crystal, case, method, remark, result
Al adatom layer on the (321) face of molybdenum, in-plane cell area 1.11 nm², rev-vdW-DF2, not checked against measurements, mean energy of formation per adsorbate from Al(s) at 0.9 per nm² -1.28 eV; mean energy of formation per adsorbate from Al(s) at 5.4 per nm² -1.46 eV; mean energy of formation per adsorbate from Al(s) at 10.8 per nm² -1.16 eV; mean energy of formation per adsorbate from Al(s) at 16.2 per nm² -0.81 eV
an adlayer of atomic H on Mo/Si-terminated tetragonal MoSi2(110), 1.25 nm² cell, optB88-vdW//rev-vdW-DF2, not checked against measurements; the surface itself rearranges, "adlayer formation energy per adsorbate at 16.8/nm², with gas-phase H2 as the reference state -0.14 eV"
adsorbed NH layer on the Si-terminated (021) surface of C49-phase TiSi2 (lattice constants a < c < b), in-plane cell area 1.36 nm², r2SCAN+rVV10//rev-vdW-DF2, not checked against measurements; the surface itself rearranges, "integral formation energy per adsorbate at 14.7 nm⁻², NH3(g)/H2(g) references -0.54 eV; integral formation energy per adsorbate at 15.5 nm⁻², NH3(g)/H2(g) references -0.49 eV"